PdNi5 (P-62m) by HSE06 => calculated Eg 0.00 eV
FePdSb4(010) surface (P21/c), t_film = 12.7 Å by TM => calculated Eg 0.00 eV
NiSi2, (311) film, about 15 Å thick, with Sn for the outermost Si by HISS => calculated Eg 0.00 eV
Te (Pm-3m), (001) surface, 6.5 Å film by HSE06 => calculated Eg 0.00 eV; vs observed: bulk Te (hexagonal): band gap = 0.32 eV (300 K, direct)
Ca4Pb6As6O24BrCl (P-3) by PBEsol => calculated Eg 3.29 eV
Ag7Al (Immm) by SOGGA => calculated Eg 0.00 eV
YAlN2(010) surface (Pna21), t_film = 3.5 Å by LDA => calculated Eg 1.65 eV
K2CdSnS4 (I-4), (100) surface, 14.5 Å film by HISS => calculated Eg 3.35 eV; vs observed: bulk K2CdSnS4 (monoclinic): band gap = 2.2 eV
TaPt3Ni(110) surface (C2/c), t_film = 8.5 Å by r2SCAN+rVV10 => calculated Eg 0.00 eV
CaSn2Bi2 (Cmcm), (001) surface, 4.6 Å film by HSE06 => calculated Eg 0.00 eV
YScGa6Al4N12 (C2) by r2SCAN => calculated Eg 2.71 eV
Zn3BiI3 (Pm) by GW (G0W0@HSE06) => calculated Eg 1.59 eV